VCuPd2 (space group P4/mmm) by r2SCAN+SOC (remark: doubtful: the cell and its end members may not have kept one structure) -> ΔE_mix vs. P4/mmm VCu3 and P4/mmm VPd3 -67.17 meV atom⁻¹